{"compound": "ScAgLiAl", "space_group": "F-43m, No. 216", "method": "MACE-MPA-0 (machine-learned potential)", "polycrystalline longitudinal elastic wave velocity v_l [km/s]": 5.187, "v_t (polycrystal) [km/s]": 2.920, "θ_D from elastic constants [K]": 374.8}
{"compound": "Rh5Ni2", "space_group": "I4/mmm", "method": "PBEsol", "formation energy [eV atom⁻¹]": 0.0}
{"compound": "Pt3Fe2Co", "space_group": "Pm, No. 6", "system": "using the Mn3Fe2Co cell parameters", "method": "PBEsol", "mean NN distance [Å]": 2.368, "d_avg (Pt site to first-shell neighbours) [Å]": 2.566}
{"compound": "Sb2B3N3P2", "space_group": "R3m, No. 160", "method": "rev-vdW-DF2", "volume [Å^3/atom]": 12}
{"compound": "AuS2Cl", "space_group": "C222_1, No. 20", "system": "under uniaxial strain of -1% in the [100] direction", "method": "PET-OMAD-S+D3(BJ) (machine-learned potential)", "energy relative to the unstrained structure [meV atom⁻¹]": 0.789, "σ (uniaxial, tension positive) [GPa]": -1.128}
{"compound": "SrCaO4", "space_group": "C2, No. 5", "method": "r2SCAN", "B_0 [GPa]": 87}
{"compound": "Ca2Zn2S3Se", "space_group": "P3m1, No. 156", "method": "PET-MAD-S 1.6 (machine-learned potential)", "remark": "without LO-TO splitting", "highest Γ-point phonon frequency [cm-1]": 364}
{"compound": "CsBrCl2", "space_group": "P6_3/mmc, No. 194", "system": "+3% biaxial strain parallel to (0001)", "method": "PBE0", "computed smallest direct gap [eV]": 4.736}
{"compound": "VGa2O4", "space_group": "Imma, No. 74", "method": "HSE06", "total magnetic moment per atom [μB/atom]": 0.4}
{"compound": "NaLi2InF6", "space_group": "R3, No. 146", "method": "SevenNet-0 (machine-learned potential)", "arithmetic mean of the Voigt and Reuss shear moduli [GPa]": 18.47, "Hill-averaged Young's modulus [GPa]": 48.01, "stiffness matrix element C11 [GPa]": 72.53, "stiffness matrix element C12 [GPa]": 32.46, "stiffness matrix element C13 [GPa]": 21.76, "stiffness matrix element C33 [GPa]": 64.50}
{"compound": "Ga2AlP2As", "space_group": "I4/mmm", "system": "on the lattice of In2AlP2As", "method": "PET-OMAD-S (machine-learned potential)", "stiffness matrix element C11 [GPa]": 78.95, "stiffness matrix element C12 [GPa]": 40.30, "stiffness matrix element C13 [GPa]": 21.07, "stiffness matrix element C33 [GPa]": 99.17, "stiffness matrix element C44 [GPa]": -1.29}
{"compound": "Al5Pt4Mn", "space_group": "P4/mmm", "method": "PBEsol", "volumetric mass density [g cm⁻³]": 11.55, "mean NN distance [Å]": 2.633, "lattice parameter a [Å]": 2.847, "unit cell dimension c [Å]": 17.21, "average distance from the Al site to its 12 nearest neighbors [Å]": 2.715}
{"compound": "GeSi7C2", "space_group": "Cm, No. 8", "method": "PET-OMat-S (machine-learned potential)", "arithmetic mean of the Voigt and Reuss shear moduli [GPa]": 74.79, "Hill-averaged Young's modulus [GPa]": 183.0, "ν_VRH": 0.223, "Vickers hardness (empirical model) [GPa]": 11.29, "polycrystalline longitudinal elastic wave velocity v_l [km/s]": 8.370, "v_t (polycrystal) [km/s]": 4.997}
{"compound": "MnB2", "space_group": "P6/mmm, No. 191", "method": "HSE06", "total magnetic moment per atom [μB/atom]": 0.0, "experiment": "saturation moment per atom 0.0633 μB (AlB2 type)"}
{"compound": "RbAuF6", "space_group": "R-3, No. 148", "system": "-0.5% biaxial strain parallel to (0001)", "method": "r2SCAN", "volume [Å^3/atom]": 16}
{"compound": "RbKP6", "space_group": "I422, No. 97", "method": "PBEsol", "formation energy [eV atom⁻¹]": 0.2}